Computed values

Compound; Space group; Case; Method; Remark; Result
pseudomorphic Pt on Mg(0001); -; 2 monolayers; r²SCAN+rVV10; -; "work function 5.71 eV; shortest distance between the first layer and substrate Mg atoms 2.64 Å; layer-resolved Hirshfeld spin moment per atom of the top layer, absolute value 0.38 μB; d-band center of the topmost atomic layer (EF = 0) -1.78 eV"
clean Cu(100); -; ordered monolayer of the carboxylic acid C7H6O2 (R-COOH → RCOO* + ½ H2, R = phenyl); optB88-vdW on rev-vdW-DF2 geometries; "not checked against measurements; a small difference, which magnifies errors"; "reaction energy ΔEr per molecule inserted into the monolayer (from 3.94 to 4.51 molecules/nm², negative if downhill) -1.5 eV; reaction energy ΔEr per molecule inserted into the monolayer (from 4.51 to 5.26 molecules/nm², negative if downhill) -1.5 eV"
initially bare a-Al2O3 with 5.4 HF adsorbed per nm²; -; periodic surface cell, 1.11 nm² in area; HSE06//r²SCAN+rVV10; "a rebuilt layer, which a real surface needn't reach; one patch of a glass that a learned potential made; the slab may be too thin"; "highest occupied energy level in the top half of the slab with respect to vacuum -7.31 eV; LUMO level of the upper half of the slab relative to vacuum -1.83 eV"
the gas-phase reaction In(dmap)3 → In(dmap)2 + dmap; -; dmap: 1-dimethylamino-2-propoxo; a collision-limit estimate on ωB97M-V//PBE0-D3(BJ); not checked against measurements; "log₁₀ of the upper-bound high-pressure-limit rate coefficient in s⁻¹ at 200 °C -17.4; log₁₀ of the upper-bound high-pressure-limit rate coefficient in s⁻¹ at 300 °C -10.6; log₁₀ of the upper-bound high-pressure-limit rate coefficient in s⁻¹ at 400 °C -5.8"
amorphous HfO2 with 6.7 OH per nm²; -; "reaction [C2H5O]* + HfI4 → I* + [C2H5O]HfI3 at a full inhibitor layer of ethanol (bound by EtOH + OH* → C2H5O* + H2O; 5.9 per nm²), less one molecule per cell,, 1.19 nm² cell, gas at 10 Pa"; transition-state theory on optB88-vdW//r²SCAN+rVV10; "not checked against measurements; a lower path may exist; from a constrained structure, not a true saddle; in the adsorbed product the ligand only bridges to the surface; one patch of a glass that a learned potential made; the top may be a constrained point on the way into the layer; with estimated vibrations"; log10 kr (reverse reaction, kr in s⁻¹) at 250 °C 0.9
methyl-functionalized amorphous SiO2 (model of SiOCH) with 2.8 Si-CH3/nm² and 1.4 OH/nm²; -; reaction O-H* + AlCl3 → O-AlCl2* + HCl, at a gas pressure of 10 Pa, in a 1.45 nm² simulation cell; transition-state theory on optB88-vdW//r²SCAN+rVV10; "r2SCAN+rVV10 missed its lab check on sticking probabilities; a lower path may exist; one patch of a glass that a learned potential made; the slab may have a lower form"; "lg(r_net / s⁻¹) per site, competing pathways excluded, T = 150 °C 4.2; lg(r_net / s⁻¹) per site, competing pathways excluded, T = 250 °C 4.3; lg(r_net / s⁻¹) per site, competing pathways excluded, T = 350 °C 4.2; lg(r_net / s⁻¹) per site, competing pathways excluded, T = 450 °C 4.2"
tin-doped HfO2 in the polar Pca2_1 phase, Sn on 6.25% of cation sites; -; (111) epitaxial film, -2% biaxial strain, alloy modeled by one Hf30Sn2O64 SQS; r²SCAN+rVV10; -; "average QTAIM atomic charge of Sn 2.62 e; average QTAIM atomic charge of Hf 2.73 e; average QTAIM atomic charge of O -1.36 e"
initially bare Si(100), with buckled dimers (p(2×2)), after adsorbing 10.2 Cl per nm²; -; removal of one surface atom as SiCl3(g), 1.18 nm² cell; RPBE//r²SCAN+rVV10; "not checked against measurements; a rebuilt layer, which a real surface needn't reach; an upper bound"; E_rem, lowest value among the sites found, any ligands sourced from the surface 1.75 eV
Cs3Cu8Se6; #12; r2SCAN-relaxed structure, b < c < a; r²SCAN + Boltzmann transport with a constant mean free path; not checked against measurements; "orbital contribution to the transverse MR ratio (3-axis avg., B·λ = 100 T·nm) 2.8 %; orbital contribution to the transverse MR ratio (3-axis avg., B·λ = 1000 T·nm) 65 %; longitudinal orbital MR (three-axis average, field × mean free path = 100 T nm) 2.6 %; longitudinal orbital MR (three-axis average, field × mean free path = 1000 T nm) 49 %"
gaseous GeHEt2⁺; -; singlet, cation of: diethylhydridogermanium; ωB97X-D3(BJ); -; "center-to-ligand Ge-H separation 1.533 Å; center-to-ligand Ge-C separation 1.910 Å; C–Ge–C interatomic angle 123 °; smallest angle subtended at germanium by its carbon and hydrogen neighbours 118 °; largest carbon–germanium–hydrogen bond angle 119 °"
the gas-phase reaction BMeCl2 → BCl2 + Me; -; -; ωB97M-V//PBE0-D3(BJ); not checked against measurements; "bond dissociation enthalpy, ΔH_298 452.1 kJ mol⁻¹; Gibbs energy change on reaction at 298 K and 1 bar 406 kJ mol⁻¹; Gibbs energy change on reaction at 500 K and 1 bar 373 kJ mol⁻¹; Gibbs energy change on reaction at 700 K and 1 bar 340 kJ mol⁻¹"
gas-phase reaction HCl + Si(NH2)3 → H + SiCl(NH2)3; -; "second reactant: a molecular model of a K centre, which is a threefold Si with an unpaired electron; surface modeled: silicon nitride"; PBE0-D3(BJ)//ωB97X-D3(BJ); not checked against measurements; 298 K activation enthalpy for the doublet channel measured from the separated-reactant asymptote 18.4 kJ mol⁻¹
β-Ga2O3; C2/m; vacancy of Ga, on the Ga site with 4 O neighbours at a mean 1.84 Å, net spin 1 μB at charge -2 and 0 μB at charge -3, in a metastable form at charge -3; r2SCAN; "one charge is never the lowest (negative U); the host also self-traps holes; such energies were too low in their lab check"; "photon energy of vertical emission on hole capture at charge -3, if radiative 0.66 eV; vertical excitation energy from the VBM to the defect level, initial charge state -2 2.64 eV"
reactant complex of the gas-phase reaction Hf(CH3O)(MeCp)2(CH3) + B(OH)(OSiH3)2 → Hf(OB(OSiH3)2)(MeCp)2(CH3) + CH3OH; -; "singlet; second reactant: a molecular model of boron's hydroxyl; surface modeled: silica"; ωB97X-D3(BJ); -; "Hf-O internuclear distance for the bond broken in going from reactants to products 1.99 Å; hafnium-oxygen bond order from Mayer analysis for the bond that the reaction breaks 0.83; H-O internuclear distance for the bond broken in going from reactants to products 0.98 Å; hydrogen-oxygen bond order from Mayer analysis for the bond that the reaction breaks 0.83; Hf–O distance (bond formed in the reaction) 3.78 Å; Mayer bond order of the Hf–O bond formed in the reaction 0.06"
step in which adsorbed CH3C and adsorbed O react to give adsorbed CH2C and adsorbed OH on Mo(321); -; -; RPBE//rev-vdW-DF2; not checked against measurements; reaction energy at infinite separation of the adsorbed species 0.20 eV
clean NiAl(110) slab; -; "surface Al atom (bonded to 6 Ni and 4 Al, and to I of the adsorbate; 0.1 Å below the adsorbate-free surface's top heavy atom) beside reacted HI (split into I (on Al and Ni) and H (on Ni)), coverage 1.08 × 10¹⁴ cm⁻²"; PBEsol ΔSCF on r²SCAN+rVV10 geometries; "its lab check passed, but had no case like this; other products may be lower"; Al 2p3/2 core-level shift with respect to the substrate line 0.54 eV
clean RuAl(110) slab; -; Si atom (bonded to C and 3 Cl) of intact adsorbed SiMeCl3, coverage 1.00 × 10¹⁴ cm⁻²; PBEsol ΔSCF on r²SCAN+rVV10 geometries; "not checked against measurements; at best metastable, as a reacted form is lower"; core-level Si 2p3/2 binding-energy shift (relative to Si bonded to C and 3 Cl in gaseous SiMeCl3, after adding the adsorbate-free surface's work function) -1.49 eV
gas-phase reaction BMeF2 → BMeF + F; -; -; PBE0-D3(BJ); not checked against measurements; "bond dissociation enthalpy, ΔH_298 699.9 kJ mol⁻¹; reaction entropy ΔSr (298 K, 1 bar) 144 J/(mol K)"
extra Cu atom in OSG (SiCOH) in which one quarter of the bridges are CH2; -; Fermi level in the centre of the gap; DD-PBE0 on r²SCAN geometries; "not checked against measurements; the glass is a bond-switching model"; charge state with the lowest formation energy 1 e
gas-phase protolysis TiCpCl3 + CH3OH → Ti(CH3O)CpCl2 + HCl; -; -; ωB97M-V//ωB97X-D3(BJ); this method missed its lab check on transition metals' reaction enthalpies; "ΔH_rxn at 298 K -1.2 kJ mol⁻¹; molar Gibbs energy change on reaction at 100 °C and a pressure of 1 bar 8.5 kJ mol⁻¹; molar Gibbs energy change on reaction at 200 °C and a pressure of 1 bar 11.5 kJ mol⁻¹; molar Gibbs energy change on reaction at 300 °C and a pressure of 1 bar 14.5 kJ mol⁻¹; molar Gibbs energy change on reaction at 400 °C and a pressure of 1 bar 17.5 kJ mol⁻¹"
B-tantalum pentoxide; #15; interstitial P; r²SCAN with HSE06 band edges; "a lower state may be missing; an unsure finite-size correction; the host's gap is unsure"; "trap level Et − Ev (5+/3+) 3.14 eV; trap depth Ec − Et (5+/3+) 1.60 eV"
H2* + O* -> OH* + H* step on the Ru(10-15) slab; -; -; optB88-vdW//rev-vdW-DF2; not checked against measurements; reaction energy at infinite separation of the adsorbed species -0.29 eV
the reaction CHCHCHCHCH* → CHCHCHCH* + CH* on Si-terminated hexagonal MoSi2(10-11); -; -; RPBE//rev-vdW-DF2; not checked against measurements; reaction energy at infinite separation of the adsorbed species 0.16 eV
CaZn2Si2; #139; r2SCAN-relaxed structure; PBEsol; -; "Sharvin conductance per unit area through the (001) plane 0.270 ×10¹⁵ S/m²; Sharvin conductance per unit area through the (100) plane 0.349 ×10¹⁵ S/m²; Sharvin conductance per unit area through the (110) plane 0.343 ×10¹⁵ S/m²; Sharvin conductance per unit area through the (101) plane 0.344 ×10¹⁵ S/m²; Sharvin conductance per unit area through the (111) plane 0.341 ×10¹⁵ S/m²"
titanium-doped Hf0.5Zr0.5O2, orthorhombic, space group Pbcn (No. 60), 3.12% cation-site doping; -; fully relaxed, single Zr16Hf15TiO64 SQS; HSE06 on r²SCAN+rVV10 geometries; not checked against measurements; relative energy with respect to the ferroelectric Pca2_1 phase 10.0 meV per formula unit
4H-silicon carbide; #186; C vacancy, k-type C site, M = 1 μB (q = +1), M = 0 μB (q = 0), metastable structure at q = 0; HSE06; -; "total mass-weighted distortion ΔQ (+1/0) 1.80 amu^½ Å; maximum atomic displacement between charge states +1 and 0 0.16 Å"
the aqueous cleavage of the Si-O bond of Si(NH2)(OH)2-OSiH3 (a cluster model of silicon oxynitride) by HF with H3O⁺; -; 3 further explicit waters, etchant at 1 mol/L, its parts already together, associative path; r²SCAN-D4/SMD//B3LYP-D4; this method missed its lab check; "G_rel of the reactant complex (RC) at 25 °C, with the infinitely separated reactants set to zero -25.3 kJ mol⁻¹; ΔG of TS1 for Si-F bond formation at 25 °C with respect to the separate reactants -7.8 kJ mol⁻¹; Gibbs free energy change for forming the intermediate adduct from the separated reactants at 25 °C -57.8 kJ mol⁻¹; G_rel of transition state 2 (H transfer and Si–O bond rupture, 25 °C, zero at the isolated reactants) -7.1 kJ mol⁻¹; product-complex free energy at 25 °C, referenced to the free reactants -35.6 kJ mol⁻¹"
β-phase Si3N4(0001) covered by 6.0 OH and 6.0 NH per nm²; -; "reaction C3H9Si* + H2O → C3H10OSi + H* at a full inhibitor layer of (dimethylamino)trimethylsilane (bound by SiMe3(NMe2) + H* → SiC3H9* + C2H7N; 2.0 per nm²), at a gas pressure of 10 Pa, in a 1.50 nm² simulation cell"; transition-state theory on optB88-vdW//r²SCAN+rVV10; "r2SCAN+rVV10 missed its lab check on layers' densities and losses; the slab has a lower form"; "Arrhenius activation energy at 250 °C, relative to the adsorbed state 1.44 eV; base-10 logarithm of the unimolecular rate constant from the adsorbed state in s⁻¹ at 250 °C -2.1; log10 kr (reverse reaction, kr in s⁻¹) at 250 °C -1.3; Arrhenius activation energy for desorption of the gaseous product at 250 °C 0.89 eV; log10 of the rate coefficient for desorption of the gaseous product in s⁻¹ at 250 °C 8.7; decadic logarithm of the reaction probability per incident molecule at 250 °C -15.3"
gas-phase dissociative ionization e⁻ + Ge(NMe2)3 → Ge(NMe2)2 + NMe2⁺ + 2 e⁻; -; -; B2GP-PLYP-D3(BJ)//ωB97X-D3(BJ); "not checked against measurements; a ground state's spin is unsure; the ion is taken intact, though it has a lower isomer"; 0 K thermochemical threshold energy 9.89 eV
reactant complex of the gas-phase ligand exchange MoH2Cp2 + AlCl3 → MoHCp2Cl + AlHCl2; -; total electron spin 0; ωB97X-D3(BJ); -; "Mo-H internuclear distance for the bond broken in going from reactants to products 1.67 Å; molybdenum-hydrogen bond order from Mayer analysis for the bond that the reaction breaks 0.69; Al-Cl internuclear distance for the bond broken in going from reactants to products 2.14 Å; aluminum-chlorine bond order from Mayer analysis for the bond that the reaction breaks 1.05; Mo–Cl distance (bond formed in the reaction) 3.99 Å; Mayer bond order of the Mo–Cl bond formed in the reaction 0.00"
a-SiO2 on a-InGaZnO4; -; "O atom (bonded to 1 Si at 1.64 Å and 2 In at 2.07 to 2.15 Å; at the interface) in a stack"; r²SCAN ΔSCF on HSE06 geometries; "atoms' shifts narrowly missed their lab check; one small model of the interface"; O 1s XPS peak shift towards higher binding energy from the average position inside the amorphous InGaZnO4 1.04 eV
bare CoSi2(111) slab whose topmost trilayer is Si–Co–Si; -; "C atom (in C6H18N3Si; bonded to 3 H and N; one of 6 alike) of reacted SiH(NMe2)3 (split into C6H18N3Si (on Co and Si) and H (on Co)), coverage 0.91 × 10¹⁴ cm⁻²"; RPBE ΔSCF on r²SCAN+rVV10 geometries; "its lab check passed, but had no case like this; other products may be lower"; EB(C 1s) (EF = 0, calibrated to one experimental line) 285.91 eV